Calculated properties

[PBEsol] FeSi-type RhGe (001) surface, film 4.8 angstroms in thickness: γ_surf = 1.31 J/m²
[PET-OMAD-S (machine-learned potential)] half-Heusler TiPtGe [F-43m], (110) surface, 8.5 Å film: γ_surf = 2.01 J/m²
[PBE] tetragonal GaPSe₄ (100) surface [No. 82], film 9.0 angstroms in thickness: γ_surf = 0.26 J/m²
[r2SCAN+D3(BJ)] α-cristobalite SiO₂ (100) surface [No. 96], film 10.1 angstroms in thickness (remark: doubtful: it includes the strain energy of another functional's geometry): γ_surf = 2.24 J/m²; vs expt.: SiO2 (phase not stated): mean surface energy 0.307 J/m² (silica)
[PBEsol] MgO [Fm-3m], (001) surface, 8.3 Å film (remark: doubtful: it includes the strain energy of another functional's geometry): γ_surf = 0.95 J/m²; vs expt.: surface energy 1.2 J/m² ((001) face, extrapolated to 0 K, cleavage or contact angle)
[PBE] tetragonal MoWGeSi₃ (110) surface [No. 99], film 9.1 angstroms in thickness (remark: doubtful: it includes the strain energy of another functional's geometry): γ_surf = 2.05 J/m²
[optB88-vdW] akimotoite (MgSiO₃), (112̄0) face, film 4.7 angstroms in thickness (remark: doubtful: it includes the strain energy of another functional's geometry): γ_surf = 1.51 J/m²
[r2SCAN] RbCuBr3 [Pbcn], (010) surface, 6.1 Å film (remark: not the ground state; doubtful: it includes the strain energy of another functional's geometry): γ_surf = 0.10 J/m²
[PBEsol] cubic Ni₂Si (110) surface [No. 225], film 9.4 angstroms in thickness (remark: doubtful: it includes the strain energy of another functional's geometry): γ_surf = 1.82 J/m²
[WC] L10 ZnNi (110) surface [No. 123], film 5.8 angstroms in thickness (remark: doubtful: it includes the strain energy of another functional's geometry): γ_surf = 1.87 J/m²
[r2SCAN] hexagonal TaBaS₃ (101̄0) surface [No. 194], film 17.6 angstroms in thickness (remark: doubtful: it includes the strain energy of another functional's geometry): γ_surf = 0.29 J/m²
[rigid-ion Morse (force field)] alpha-AlLiO₂ (112̄0) surface [No. 166], film 7.0 angstroms in thickness: γ_surf = 2.67 J/m²